Simulation summary

## Ir(NH3) + CO dissociation channel of the isolated Ir(CO)(NH3) molecule
PBE0-D3(BJ)//ωB97X-D3(BJ) results
remark: not checked against measurements
0 K bond dissociation energy: 3.67 eV

## gas-phase dissociation Mo(CO)(PMe3) → Mo(PMe3) + CO
r2SCAN-D4//ωB97X-D3(BJ) results
remark: not checked against measurements; a ground state's spin is unsure
0 K bond dissociation energy: 1.87 eV

## gas-phase dissociation LaHEt2 → LaHEt + C2H5
ωB97M-V//ωB97X-D3(BJ) results
remark: not checked against measurements
0 K bond dissociation energy: 2.76 eV

## gas-phase dissociation Au(PMe3) → Au + PMe3
PBE0-D3(BJ)//ωB97X-D3(BJ) results
remark: not checked against measurements
0 K bond dissociation energy: 1.45 eV

## the gas-phase dissociation MoO2(OEt) → MoO2 + OEt
r2SCAN-D4//ωB97X-D3(BJ) results
remark: not checked against measurements; a structure keeps a stray imaginary mode
0 K bond dissociation energy: 4.37 eV

## unimolecular decomposition of PbOCl(g) to PbO(g) and Cl(g)
ωB97M-V//ωB97X-D3(BJ) results
remark: not checked against measurements; unsure, as CCSD(T) disagrees
0 K bond dissociation energy: 2.06 eV

## gas-phase dissociation SiH2MeCl → SiHMeCl + H
r2SCAN-D4//ωB97X-D3(BJ) results
remark: not checked against measurements
0 K bond dissociation energy: 3.73 eV

## Rh(SiH3) → Rh + SiH3 (gas phase)
PBE0-D3(BJ)//ωB97X-D3(BJ) results
remark: not checked against measurements; a ground state's spin is unsure; an atom's spin-orbit lowering may be too small
0 K bond dissociation energy: 2.79 eV

## the gas-phase dissociation AsH2(NEtMe) → AsH(NEtMe) + H
B2GP-PLYP-D3(BJ)//ωB97X-D3(BJ) results
remark: not checked against measurements
0 K bond dissociation energy: 2.73 eV

## unimolecular decomposition of CH2FCHF2(g) to CH2FCHF(g) and F(g), parent molecule: 1,1,2-trifluoroethane
CCSD(T)//ωB97X-D3(BJ) results
remark: not checked against measurements
0 K bond dissociation energy: 5.07 eV

## Zr(SH) → Zr + SH (gas phase)
r2SCAN-D4//ωB97X-D3(BJ) results
remark: not checked against measurements; a ground state's spin is unsure; an atom's spin-orbit lowering may be too small; the neutral has a lower form
0 K bond dissociation energy: 3.88 eV

## the gas-phase dissociation Ga(CH2Ph)Cl2 → Ga(CH2Ph)Cl + Cl
PBE0-D3(BJ)//ωB97X-D3(BJ) results
remark: not checked against measurements
0 K bond dissociation energy: 4.21 eV

## gas-phase dissociation GaMeCl → GaMe + Cl
B2GP-PLYP-D3(BJ)//ωB97X-D3(BJ) results
remark: not checked against measurements
0 K bond dissociation energy: 2.93 eV

## gas-phase dissociation Al(iBu)Cl2 → Al(iBu)Cl + Cl
PBE0-D3(BJ)//ωB97X-D3(BJ) results
remark: not checked against measurements
0 K bond dissociation energy: 4.95 eV

## gas-phase dissociation La(iPr-fmd) → La + iPr-fmd, iPr-fmd: N,N'-diisopropylformamidinato
r2SCAN-D4//ωB97X-D3(BJ) results
remark: not checked against measurements; a ground state's spin is unsure; an atom's spin-orbit lowering may be too small
0 K bond dissociation energy: 3.93 eV

## gas-phase dissociation PtMe → Pt + CH3
PBE0-D3(BJ)//ωB97X-D3(BJ) results
remark: not checked against measurements; a ground state's spin is unsure
0 K bond dissociation energy: 2.97 eV

## the gas-phase dissociation Mo(OH)2 → Mo(OH) + OH
ωB97M-V//ωB97X-D3(BJ) results
remark: not checked against measurements
0 K bond dissociation energy: 4.27 eV

## gas-phase dissociation InF3(NCMe) → InF2(NCMe) + F, NCMe: acetonitrile
ωB97M-V//ωB97X-D3(BJ) results
remark: not checked against measurements
0 K bond dissociation energy: 4.78 eV

## gas-phase dissociation SiCl3(StBu) → SiCl2(StBu) + Cl
PBE0-D3(BJ)//ωB97X-D3(BJ) results
remark: not checked against measurements
0 K bond dissociation energy: 4.48 eV

## unimolecular decomposition of GeCl4(g) to GeCl3(g) and Cl(g)
CCSD(T)//ωB97X-D3(BJ) results
remark: not checked against measurements
0 K bond dissociation energy: 3.83 eV

## gas-phase dissociation Si(allyl)H3 → SiH3 + allyl
CCSD(T)//ωB97X-D3(BJ) results
remark: not checked against measurements
0 K bond dissociation energy: 3.06 eV

## the gas-phase dissociation Zn(OH)(dmap) → Zn(dmap) + OH, dmap: 1-dimethylamino-2-propoxo
r2SCAN-D4//ωB97X-D3(BJ) results
remark: not checked against measurements
0 K bond dissociation energy: 4.19 eV

## unimolecular decomposition of AsOI2(g) to AsI2(g) and O(g)
CCSD(T)//ωB97X-D3(BJ) results
remark: not checked against measurements
0 K bond dissociation energy: 3.47 eV

## unimolecular decomposition of SiOCl(OH)(g) to SiO(OH)(g) and Cl(g)
r2SCAN-D4//ωB97X-D3(BJ) results
remark: not checked against measurements
0 K bond dissociation energy: 4.41 eV